Calculated properties

compound, symmetry, system, method, remark, result
Tl2PO3, "Pbca, no. 61", -, HSE06, -, calculated electronic band gap 3.36 eV
CaNi2Zn3, "P6/mmm, no. 191", -, r²SCAN, -, ΔE_f -0.31 eV atom⁻¹
LiMgHg, "P63/mmc, no. 194", -, r²SCAN, -, V/N 18.8 Å³ per atom
ThAl2C2, P-3m1, -, vdW-DF-cx, -, ΔE_f -0.35 eV atom⁻¹
TlCu2S2, I4/mmm, -, r²SCAN, -, ΔE_f -0.35 eV atom⁻¹
K3Na3As2, P21/m, temperature: 300, r2SCAN+rVV10, -, "lattice contribution to the thermal conductivity at room temperature, maximized over direction (Boltzmann equation, r2SCAN functional) 0.84 W/mK; minimum over directions of the lattice thermal conductivity κ_l at room temperature from r2SCAN Boltzmann transport 0.67 W/mK; max-to-min anisotropy ratio of the phonon thermal conductivity at room temperature from r²SCAN BTE calculations 1.26; average lattice thermal conductivity κ_L at room temperature without isotope scattering (Boltzmann transport equation, r2SCAN) 0.76 W/mK; mode-averaged phonon linewidth normalized by frequency at room temperature in r2SCAN with van der Waals corrections 6.2 %; relative coherence contribution to the lattice thermal conductivity at room temperature (dispersion-corrected r2SCAN) 36 %"
ScVPt6, "Fm-3m, no. 225", -, r²SCAN, -, magnetic moment per atom 0.14 μB/atom
K3BAs2, "C2/c, no. 15", -, r²SCAN, -, ΔE_f -0.51 eV atom⁻¹
PrSn3, "Pm-3m, no. 221", -, r²SCAN, 4f moments left out, magnetic moment per atom 0.00 μB/atom
Rb2PbHgBr6, "Fm-3m, no. 225", -, an optimally tuned hybrid with spin-orbit coupling, -, calculated electronic band gap 2.19 eV
Li4Mg2Al5H5, R-3m, -, r2SCAN+rVV10, -, magnetic moment per atom 0.00 μB/atom
monoclinic GaAlO3, -, -, "an independent-particle absorption spectrum (r2SCAN, shifted to HSE06's gap)", "by direct transitions alone, 0.12 eV above the indirect gap", absorption onset (α = 1 μm⁻¹) 5.26 eV
Ti2SiAs3, "P-4m2, no. 115", -, PBEsol, -, electrical resistivity at 300 K 31.5 micro-ohm cm
YAsS, Pnma, -, r²SCAN, -, ΔE_f -1.79 eV atom⁻¹
ThTe, P-6m2, -, anisotropic Eliashberg theory in PBEsol, -, superconducting transition temperature from anisotropic Eliashberg theory 0.0 K
Li12BaGe4, "Im-3, no. 204", -, r²SCAN, the magnetic order is undecided, magnetic moment per atom 0.07 μB/atom
Pb3TeSe2, "P-3m1, no. 164", -, r2SCAN+rVV10, without LO-TO splitting, highest phonon wavenumber at q = 0 (without LO–TO splitting) 146 cm⁻¹
BeZrN2, "P63/mmc, no. 194", -, r²SCAN, -, magnetic moment per atom 0.00 μB/atom
Cs3VO3Se, R3c, -, r2SCAN+rVV10, -, magnetic moment per atom 0.00 μB/atom
LaMg2I7, "C2/m, no. 12", -, "derived from a calculation of effective masses (r2SCAN on HSE06+D3's structure, without spin-orbit coupling)", -, lightest in-plane electron effective mass (r2SCAN) 0.70 m0; ratio of maximum to minimum in-plane electron effective mass in r2SCAN 71.1
PdGaO2, "R-3m, no. 166", -, r2SCAN+rVV10, -, calculated density 7.74 g/cc; formation energy with respect to competing phases 19 meV/atom; crystal binding energy relative to isolated atoms 4.77 eV atom⁻¹; total DOS at the Fermi energy 0.11 per eV per atom
germylrubidium (RbGeH3), "Cm, no. 8", -, G0W0 from r2SCAN (with r2SCAN's spin-orbit coupling added), -, calculated smallest direct gap from G0W0 with spin-orbit coupling 4.98 eV; calculated offset of the smallest direct gap above the band gap in G0W0 with SOC 0.00 eV
Rb2KSc(BO3)2, P-3m1, -, HSE06, -, V/N 14.2 Å³ per atom
RuRh3As12, "R-3, no. 148", -, r²SCAN, -, ΔE_f -0.44 eV atom⁻¹
ScCuBe2, "Cmcm, no. 63", -, r²SCAN, -, ΔE_f -0.12 eV atom⁻¹
delafossite AgLuO2, -, -, r2SCAN+rVV10, -, calculated minimum direct band gap 3.25 eV
Nb4CoP, "P4/mcc, no. 124", -, r2SCAN+rVV10, -, current spin polarization P (majority minus minority) 0.0 %; rms Fermi velocity 2.10 10⁵ m/s; lowest Drude plasma frequency in any crystal direction 2.28 eV; ρ × λ 20.2 10⁻¹⁶ Ω m²; best-axis resistivity scaling figure of merit ρ_0 × λ 17.8 10⁻¹⁶ Ω m²; worst-axis ρλ product 21.7 10⁻¹⁶ Ω m²
palladium hydride (PdH), "P3m1, no. 156", -, r²SCAN, -, magnetic moment per atom 0.00 μB/atom
CsRaSn4, "F-43m, no. 216", -, "r2SCAN, for the best-conducting or the mean polarisation", -, lowest plasmon energy ħω_p (highest-conductivity or averaged polarization) 10.12 eV
GaAsH2Cl2, Imm2, -, HSE06, -, calculated minimum direct band gap 3.89 eV
LiThCuAs2, P3m1, -, HSE06, -, calculated electronic band gap 0.91 eV
InNbO3, "R-3, no. 148", -, r2SCAN+rVV10, -, magnetic moment per atom 0.00 μB/atom